DFT results

BiIn3Te4 (#139), (100) surface, 6.2 Å thick layer
functional: HSE06
remark: doubtful: it includes the strain energy of another functional's geometry
surface energy per unit area: 0.14 J/m2

Ga5AlN4As2 (Cm)
functional: r2SCAN+D3(BJ)-ATM
calculated HOMO-LUMO energy gap ΔEHL: 0.000 eV

chromium tetraphosphide (CrP4) (#15), (001) surface, 5.3 Å thick layer
functional: r²SCAN
remark: doubtful: the cells may be in different spin or electronic states, so their differences needn't come from the stated change
E_vac − EF: 5.22 eV

Cr2Mn (P-3m1), (10-10) surface, 10.2 Å film
functional: BLYP
E_vac − EF: 3.93 eV

Ag2CdGeS4 (I-42m), (100) surface, 11.2 Å film
functional: PBEsol
surface energy per unit area: 0.65 J/m2

brookite titania, (010) surface, 4.6 Å thick layer
functional: HSE06
calculated lowest direct bandgap: 5.047 eV
lab value: bulk TiO2 (brookite, Pbca): band gap 3.2 eV (direct)

Mg5Y (#155), neutral C in an interstitial position (C_i), Mg-rich environment, 24 atoms per supercell
functional: LDA
remark: doubtful: it includes the strain energy of another functional's geometry
ΔEf: 1.28 eV

LiCdPSe4 (I-4), (100) surface, 12.4 Å film
functional: HISS+SOC
ionization potential (IP): 6.83 eV

AgAuIr2Ti8 (#139)
functional: MACE-MPA-0 (machine-learned potential)
formation energy per atom: -0.46 eV per atom

ordered Cd0.75Hg0.25S0.5Te0.5 (#160), I atom occupying a Te lattice site (ITe) (next to 1 Cd and 3 Hg), sublattice concentration 1/8
functional: r²SCAN
lattice constant a: 4.409 angstrom
unit-cell edge length c: 43.65 angstrom
average distance from the dopant site to its 4 nearest neighbors: 3.094 angstrom
change in cell volume per atom: 1.444 %

ordered In0.2Ga0.6Al0.2Sb (#8), (010) surface, 8.8 Å thick layer
functional: r2SCAN+D3(BJ)
calculated energy band gap: 0.93 eV

aluminium (Al) (#139), (110) surface, 16.0 Å thick layer
functional: PBEsol
slab thickness between the outermost nuclei: 14.07 angstrom

Bi2S2Se (#71)
functional: HSE06
volume per atom: 30.0 A^3/atom

SrCa3Ag4 (P4/mmm)
functional: PBEsol
volume per atom: 25.2 A^3/atom

Ge4Ru2Y3 (#12), (010) surface, 6.4 Å thick layer
functional: N12
average DOS within approximately ±0.2 eV of the Fermi level: 0.756 states/eV per atom

S5TeZr3 (#157), 2D sheet, 3L
functional: HISS
ionization potential (IP): 6.81 eV

CaLa2O2 (#139), (100) surface, 8.2 Å thick layer
functional: HSE12
remark: doubtful: it includes the strain energy of another functional's geometry
surface energy per unit area: 0.58 J/m2

Rb4K2Fe2O5 (Cm), Al substituting for Fe (site 1 of 2), 1 in 4
functional: HSE06
calculated maximum gap around the Fermi energy: 1.242 eV
calculated HOMO-LUMO energy gap ΔEHL: 0.691 eV
total magnetic moment per cell: 3 μB
maximum local spin moment: 3.408 μB

CsCuNa2O2 (#139), neutral Cs monovacancy (VCs), 30 atoms per supercell
functional: LDA
total magnetic moment per cell: 1 μB
maximum local spin moment: 0.077 μB

Br4I2Rb2Te (#87), (101) surface, 12.7 Å thick layer
functional: PBEsol
calculated energy band gap: 1.78 eV

Al2AsInP2 (#119)
functional: HSE06
volume per atom: 22.9 A^3/atom

S2Se2SnZr (#12), 2D sheet, 1 layer thick
functional: r2SCAN+rVV10
remark: doubtful: it includes the strain energy of another functional's geometry
formation energy per atom: -1.00 eV per atom

Sc8C2N3 (C2/m), B substituting for C, 1 in 4
functional: PBEsol
remark: doubtful: the average over energy may be far from the value at the Fermi level itself, and can even change the other way
average DOS within approximately ±0.4 eV of the Fermi level: 0.640 states/eV per atom

α-vanadia, Te atom occupying a vanadium lattice site (Te_V), sublattice concentration 1/8
functional: r²SCAN
remark: doubtful
substitutional energy: 6.61 eV

Al4Ir2NiRh (#99)
functional: PBEsol
average DOS within approximately ±0.4 eV of the Fermi level: 0.324 states/eV per atom

Ag5Ir8Rh (#38)
functional: r²SCAN
ρ: 16.91 g/cc
mean nearest-neighbour distance: 2.670 angstrom
lattice constant a: 3.883 angstrom
cell length b: 3.885 angstrom
unit-cell edge length c: 28.38 angstrom
average bond length from Rh to its 12 closest atoms: 2.816 angstrom

CrMo4W4 (#69), (010) surface, 18.7 Å thick layer
functional: HSE06
E_vac − EF: 4.32 eV

Ca2MgPAs (Cmc21), neutral As vacancy, 30-atom cell
functional: r²SCAN
total magnetic moment per cell: 1 μB
maximum local spin moment: 0.081 μB

AlTi3Zn (#15), Hg atom occupying an Al lattice site (HgAl), sublattice concentration 1/6
functional: r²SCAN
average DOS within approximately ±0.4 eV of the Fermi level: 0.887 states/eV per atom

Al5NbNi4 (#123)
functional: HSE06
average DOS within approximately ±0.2 eV of the Fermi level: 0.283 states/eV per atom

D03 triiron aluminide, Re atom occupying a Fe lattice site (ReFe) (next to 8 Fe), sublattice concentration 1/24
functional: PBEsol
substitutional energy: 0.14 eV

Mn2Pt5Zn (Pbam)
functional: MACE-MPA-0 (machine-learned potential)
G_Hill: 78.47 GPa
modulus of elasticity (Hill average): 210.0 GPa
νH: 0.338
longitudinal sound velocity vl (polycrystalline): 4.490 km s⁻¹
aggregate shear-wave velocity VS: 2.219 km s⁻¹
elastic-constant Debye temperature TD: 300.8 K